Computed values

| Formula | Space group | Case | Functional | Result |
|---|---|---|---|---|
| ordered Ta$_{0.5}$Nb$_{0.5}$C | P$\bar{6}$m2 | - | GGA-PBEsol | density of states within about 0.2 eV of the Fermi level 0.815 states/eV per atom; mean Fermi velocity 3.566 10⁵ m/s; shear modulus (Hill average) 128.1 GPa; Young's modulus (Hill average) 336.2 GPa; elastic constant C11 511.0 GPa; elastic constant C12 182.6 GPa |
| ZrPdTe4 | C2/m | - | MACE-MPA-0 (machine-learned potential) | volume 29.7 Å³/atom |
| cerussite (lead(II) carbonate) | Pnma | (010)-oriented surface, 5.2 Å thick film | GGA-PBE | electron affinity 2.83 eV |
| MgAl2Si2 | - | (11-20) film, about 8 Å thick (on the ordered crystal's own axes), with Tl for the outermost Al | GGA-PBE | computed band gap 0.00 eV |